First-principles data

HfZrGa2Sn4 (Cmme), 2 + 2 superlattice by r²SCAN -> mean distance from Hf to its 12 nearest neighbours 3.121 Å